Computed values

r²SCAN predicts that Ca3SiO5 in P63mc has an average partial charge on calcium by Bader partitioning of 1.58 e, an average partial charge on silicon by Bader partitioning of 3.30 e and an average partial charge on oxygen by Bader partitioning of -1.61 e.

r²SCAN gives CaBiGa2O6 in R3 an average partial charge on calcium by Bader partitioning of 1.62 e, an average partial charge on bismuth by Bader partitioning of 2.14 e, an average partial charge on gallium by Bader partitioning of 2.00 e and an average partial charge on oxygen by Bader partitioning of -1.29 e.